Calculated properties

[r²SCAN] BeHgZnS₃ [Imm2], +0.75% (100) biaxial strain: lowest zone-center optical phonon frequency (negative if imaginary) = 33.10 cm^-1, mean electronic dielectric constant ε∞ = 6.280, isotropically averaged refractive index n(λ → ∞) = 2.506
[mBEEF] Ti3Se [R-3c]: density of states N(E) averaged over approximately EF ± 0.2 eV = 1.241 states/eV per atom
[PET-OMat-S (machine-learned potential)] MgMnPt2 [Pmmm], +0.75% uniaxial strain along [110]: maximum zone-centre vibrational frequency of the computational cell = 294.4 cm^-1, strain energy Es = 0.398 meV atom⁻¹, uniaxial stress (+ tensile, − compressive) = 1.122 GPa
[AM05] ReAl5 [Amm2]: cell volume per atom = 14.8 Å^3/atom
[r2SCAN+SOC] Mg4YSc3Ir2 [Amm2]: density of states N(E) averaged over approximately EF ± 0.2 eV = 0.440 states/eV per atom
[HSE06] Mg₂Pt [C2/c]: density of states N(E) averaged over approximately EF ± 0.2 eV = 0.246 states/eV per atom
[PBEsol+DMFT] Fe₆Pt₄NiPd [I4/mmm]: maximum long-time d-shell magnetic moment in the paramagnetic phase = 2.660 μB, instantaneous d-shell moment (maximum over sites) = 2.853 μB
[PET-MAD-S 1.6 (machine-learned potential)] omega-Ti, +0.75% uniaxial strain parallel to [0001]: strain energy Es = 0.700 meV atom⁻¹, uniaxial stress (+ tensile, − compressive) = 1.661 GPa
[r²SCAN] ZrAu [P4/nmm]: phonon-induced electrical resistivity parallel to the basal plane at 300 K = 14.04 μΩ·cm, ρph(300 K) along c = 21.00 μΩ·cm, λe-ph = 0.267, electron MFP at 300 K = 8.957 nm
[PBEsol] MgY2O4 [Imma]: cell volume per atom = 13.8 Å^3/atom
[MACE-MPA-0 (machine-learned potential)] TiNbAu [P4/nmm], +2.4% uniaxial strain parallel to [100]: lowest zone-center optical phonon frequency (negative if imaginary) = 75.38 cm^-1
[r²SCAN] SrCoF6 [R-3m], +2.25% uniaxial strain along [1-100]: cell volume per atom = 12.7 Å^3/atom